Simulation summary

Q: What does rev-vdW-DF2 on r²SCAN+rVV10 geometries give for the reaction Zr-O + NH3 → Zr-NH2 + H-O of one molecule with one Zr-O bond in ZrO2 (amorphous) (for one 2.03 Å Zr–O bond chosen for its low-energy transition state, attacked Zr coordinated by 7 O, leaving O by 3 Zr, Zr–O–Zr angles 106° and 110° to that bond) (remark: barely checked against measurements; a learned potential made the glass; other bonds change too; probably about 0.2 eV too low, to judge by coupled cluster on molecules; the search is unsure in glasses with a metal; the attacked bond doesn't fully break)?
A: The transition-state energy (relative to the free gas and the empty glass) is 0.37 eV.

Q: What does a collision-limit estimate on r²SCAN-D4//PBE0-D3(BJ) give for the gas-phase reaction SiMe3(iPr) → SiMe3 + iPr (remark: not checked against measurements)?
A: The log10 of an upper bound on the high-pressure rate constant in s⁻¹ (200 °C) is -14.9, the log10 of an upper bound on the high-pressure rate constant in s⁻¹ (300 °C) is -8.9 and the log10 of an upper bound on the high-pressure rate constant in s⁻¹ (400 °C) is -4.6.